Calculated properties

rev-vdW-DF2 run on (0001) face of beta-Si3N4 carrying 6.0 NH2 sites and 6.0 NH sites per nm², band of the symmetric Si-N stretch of N bonded to Hf and two Si (one mode per cell) at the reacting site after the step N-HfCl(NH2)2* + NH3 → N-Hf(NH2)3* + HCl (earlier: HfCl4 binds at N-H and loses Cl as HCl, then NH3 replaces the grafted group's Cl with NH2, releasing HCl (twice)), cell covering 1.5 square nanometres (remark: not checked against measurements; the product may have lower forms; less sure, as it couples to atoms that were held) finished: infrared intensity (per cell, field normal to the surface) = 72 km/mol
rev-vdW-DF2 run on otherwise H-covered Si(001)-2×1, band of the symmetric Ge-H stretch of GeH3 bonded to Ge (one mode per cell) at the reacting site after the step Ge2H6(g) → Ge2H5* + H* (at the two atoms of one dimer (bare Si and bare Ge)), 2.4 nm² cell (remark: not checked against measurements; the product may have lower forms) finished: infrared intensity (per cell, field normal to the surface) = 7.9 km/mol
PBEsol run on (101)-oriented alpha-cristobalite SiO2 with 4.9 Q3 Si-OH surface sites per nm², band of the O-H stretch of weakly hydrogen-bonded OH bonded to Hf and Si (mixed with the O-H stretch of hydrogen-bonded OH bonded to Si; one mode per cell) at the reacting site after the step O-HfCl3* + Me2NNH2 → O-HfCl2(NHNMe2)* + HCl (earlier: HfCl4 binds at O-H and loses Cl as HCl), cell covering 1.6 square nanometres (remark: not checked against measurements; the product may have lower forms; rough, from few k-points) finished: infrared intensity (per cell, summed over both in-plane directions) = 140 km/mol
r2SCAN+rVV10 run on pristine Ru(0001), band of the symmetric Ru-C stretch of CH3 bonded to three Ru (one mode per cell) at the reacting site after the step InMe3 → InMe2* + Me*, cell covering 1.0 square nanometres (remark: not checked against measurements; the product may have lower forms) finished: infrared intensity (per cell, field normal to the surface) = 0.2 km/mol
PBEsol run on hydroxylated m-HfO2(-111) (2.3 terminal OH and 2.3 μ-OH per nm²), band of the wag of H bonded to Hf and Si (mixed with the bend of SiH bonded to Hf and two O; bend of OH bonded to two Hf; the higher in wavenumber of 2 such; one mode per cell) at the reacting site after the step O-H* + SiH3(NSi2H6) → O-SiH3* + disilazane, cell covering 1.3 square nanometres (remark: not checked against measurements; the product may have lower forms) finished: infrared intensity (per cell, field normal to the surface) = 1.1 km/mol
rev-vdW-DF2 run on otherwise clean GaN(10-10), band of the bend of GaH bonded to three N (mixed with the antisymmetric Ga-N stretch of NH bonded to three Ga; skeletal bend at NH bonded to three Ga; one mode per cell) at the reacting site before the step H* + H* → H2(g) (at two bonded surface atoms (Ga-H and N-H)), cell covering 1.3 square nanometres (remark: not checked against measurements) finished: infrared intensity (per cell, field normal to the surface) = 5.5 km/mol
r2SCAN+rVV10 run on (OH + H)/GaAs(110) at full coverage (one OH atop each surface Ga, one H atop each surface As), band of the rock of CH3 bonded to Si (the 3rd highest in wavenumber of 3 such; one mode per cell) at the reacting site after the step O-H* + SiMe3(NMe2) → O-SiMe3* + HNMe2, cell covering 1.4 square nanometres (remark: not checked against measurements; the product may have lower forms) finished: infrared intensity (per cell, field normal to the surface) = 0.1 km/mol
r2SCAN+rVV10 run on hydroxylated m-ZrO2(001) (7.5 μ-OH per nm²), band of the symmetric Mo-O stretch of O bonded to Mo and two Zr (mixed with the skeletal bend at Zr bonded to seven O; skeletal bend at Zr bonded to six O; one mode per cell) at the reacting site after the step O-H* + MoO2Cl2 → O-MoO2Cl* + HCl, cell covering 1.1 square nanometres (remark: not checked against measurements; the product may have lower forms; less sure, as it couples to atoms that were held) finished: infrared intensity (per cell, field normal to the surface) = 88 km/mol
HSE06-D3(BJ) run on AlN(10-10), with one NH2 on each top Al and one H on each top N, band of the Al-N stretch of NH2 bonded to Al and Hf (mixed with the antisymmetric Al-N stretch of NH bonded to three Al; one mode per cell) at the reacting site after the step N-H* + HfCl4 → N-HfCl3* + HCl, 0.9 nm² cell (remark: not checked against measurements; this method's intensities are noisy here, and weak ones by twofold or more; the product may have lower forms) finished: infrared intensity (per cell, field normal to the surface) = 8.7 km/mol
PBEsol run on pristine Ir(111), band of the bend of CH bonded to two C and Ru (mixed with the C-C stretch of CH bonded to two C and Ru; the 4th highest in wavenumber of 6 such; 2 modes per cell) at the reacting site after the step RuCp2 → Ru(C5H5)* + C5H5*, cell covering 1.0 square nanometres (remark: not checked against measurements; the product may have lower forms) finished: infrared intensity (per cell, field normal to the surface) = 0.0 km/mol
rev-vdW-DF2 run on hydroxylated (0001) surface of α-Al2O3 at OH coverages of 5.1 nm⁻² (terminal) and 5.1 nm⁻² (bridging), band of the bend of OH bonded to Al (one mode per cell), cell covering 1.4 square nanometres (remark: not checked against measurements) finished: infrared intensity (per cell, field normal to the surface) = 490 km/mol
r2SCAN+rVV10 run on pristine Al(111), band of the antisymmetric C-H stretch of CH3 bonded to Si (6 modes per cell) at the reacting site before the step SiMe3* → SiMe2* + Me* (earlier: SiMe3(NMe2) dissociates at its bond to NMe2), cell covering 1.1 square nanometres (remark: not checked against measurements) finished: infrared intensity (per cell, field normal to the surface) = 28 km/mol
PBEsol run on pristine Cu(111), band of the up-and-down vibration of H bonded to three Cu (one mode per cell) at the reacting site after the step aniline → NHPh* + H* (aniline dissociates at a bond to H), cell covering 0.9 square nanometres (remark: not checked against measurements; the product may have lower forms) finished: infrared intensity (per cell, field normal to the surface) = 0.8 km/mol
r2SCAN+rVV10 run on pristine Mo(110), band of the skeletal bend at N bonded to two C and two Mo (mixed with the rock of CH3 bonded to N; the higher in wavenumber of 2 such; one mode per cell) at the reacting site after the step SiMe3(NMe2) → SiMe3* + NMe2*, cell covering 1.1 square nanometres (remark: not checked against measurements; the product may have lower forms) finished: infrared intensity (per cell, field normal to the surface) = 0.0 km/mol
rev-vdW-DF2 run on one-third dissociated H2S monolayer on zinc-blende ZnS(110) (one molecule per surface Zn, fragments SH and H), band of the Mo-Cl stretch of Cl bonded to Mo (mixed with the skeletal bend at Mo bonded to Cl, two O and S; one mode per cell) at the reacting site after the step S-H* + MoO2Cl2 → S-MoO2Cl* + HCl, cell covering 1.2 square nanometres (remark: not checked against measurements; the product may have lower forms) finished: infrared intensity (per cell, field normal to the surface) = 1.6 km/mol
r2SCAN+rVV10 run on a-InGaZnO4 (6.9 OH/nm²), band of the scissor of SiH2 bonded to two O (one mode per cell) at the reacting site after the step O-SiH2(NHtBu)* + H2O → O-SiH2(OH)* + tBuNH2 (earlier: SiH2(NHtBu)2 binds at O-H and loses NHtBu as tBuNH2), cell covering 1.2 square nanometres (remark: not checked against measurements; one small patch, and a learned potential made the glass; the product may have lower forms) finished: infrared intensity (per cell, field normal to the surface) = 6.7 km/mol
r2SCAN+rVV10 run on 2×1-reconstructed (100) face of germanium with one hydrogen atom chemisorbed on every dimer atom, band of the Ge-H stretch of GeH bonded to three Ge (one mode per cell) at the reacting site before the step Ge-H* + Hf(NEtMe)4 → Ge-NEtMe* + HfH(NEtMe)3, cell covering 1.3 square nanometres (remark: not checked against measurements) finished: infrared intensity (per cell, field normal to the surface) = 28 km/mol
PBEsol run on Si0.5Ge0.5(100)-(2×1), with one H on each dimer atom, band of the rock of CH3 bonded to N (mixed with the rock of CH3 bonded to C; the lower in wavenumber of 2 such; 6 modes per cell) at the reacting site after the step Si-H* + Hf(NEtMe)4 → Si-Hf(NEtMe)3* + HNEtMe, 1.2 nm² cell (remark: not checked against measurements; one random arrangement of the alloy; the product may have lower forms; rough, from few k-points) finished: infrared intensity (per cell, summed over both in-plane directions) = 8.3 km/mol